| crystal | space group | system | theory | remark | result | lab value |
|---|---|---|---|---|---|---|
| Pb3ZnSe4 | P-43m, No. 215 | - | PBEsol | - | 589 nm reflectivity 33.61 %; 589 nm refractive index 3.238; extinction coefficient k at 589 nm 1.244; 193 nm refractive index 1.128; extinction coefficient k at 193 nm 1.858 | - |
| FrKLaAgCl6 | F-43m, No. 216 | - | HSE06 | - | 589 nm reflectivity 6.722 %; 589 nm refractive index 1.700; extinction coefficient k at 589 nm 0.000; 193 nm refractive index 2.128; extinction coefficient k at 193 nm 0.087 | - |
| Pt5Cu | Cmmm, No. 65 | - | PBEsol | - | 589 nm reflectivity 75.50 %; 589 nm refractive index 2.099; extinction coefficient k at 589 nm 4.967; 193 nm refractive index 1.501; extinction coefficient k at 193 nm 1.284 | - |
| HfTaSi4C6 | Cm | - | SG4 | - | 589 nm reflectivity 30.34 %; 589 nm refractive index 3.372; extinction coefficient k at 589 nm 0.497; 193 nm refractive index 2.171; extinction coefficient k at 193 nm 1.606 | - |
| Ti4FeAl5 | P4/mmm, No. 123 | - | LDA | - | 589 nm reflectivity 53.68 %; 589 nm refractive index 3.300; extinction coefficient k at 589 nm 3.163; 193 nm refractive index 1.688; extinction coefficient k at 193 nm 2.688 | - |
| B11 TiAu | P4/nmm, No. 129 | (110) biaxial strain, ε = +1.5% | r2SCAN+rVV10 | - | 589 nm reflectivity 58.14 %; 589 nm refractive index 3.340; extinction coefficient k at 589 nm 3.616; 193 nm refractive index 1.360; extinction coefficient k at 193 nm 2.244 | - |
| MoTaS4 | P-6m2, No. 187 | - | rMS-RPBEl | - | 589 nm reflectivity 32.13 %; 589 nm refractive index 3.514; extinction coefficient k at 589 nm 0.578; 193 nm refractive index 2.116; extinction coefficient k at 193 nm 2.143 | - |
| Nb2VSi2 | P4/mbm, No. 127 | - | PBEsol | - | 589 nm reflectivity 52.92 %; 589 nm refractive index 3.383; 193 nm refractive index 2.030; extinction coefficient k at 193 nm 2.168 | - |
| SrO | P63/mmc | -2% biaxial strain in the (11-20) plane | r²SCAN | - | 589 nm reflectivity 10.84 %; 589 nm refractive index 1.982; extinction coefficient k at 589 nm 0.000; 193 nm refractive index 1.916; extinction coefficient k at 193 nm 1.137 | unstrained SrO (Fm-3m): refractive index 1.87 (average index) |
| CoPdAs | P4/nmm, No. 129 | - | TASK | - | 589 nm reflectivity 50.39 %; 589 nm refractive index 3.238; extinction coefficient k at 589 nm 2.854; 193 nm refractive index 1.929; extinction coefficient k at 193 nm 1.627 | - |
| Ba2Li6In | P-3m1, No. 164 | - | r²SCAN | - | 589 nm reflectivity 65.12 %; 589 nm refractive index 1.274; extinction coefficient k at 589 nm 3.072; 193 nm refractive index 0.591; extinction coefficient k at 193 nm 0.921 | - |
| KRuBi2O6 | R3 | -1.2% biaxial strain in the (0001) plane | r²SCAN | doubtful | 589 nm reflectivity 26.16 %; 589 nm refractive index 2.428; extinction coefficient k at 589 nm 1.184; 193 nm refractive index 1.912; extinction coefficient k at 193 nm 1.619 | - |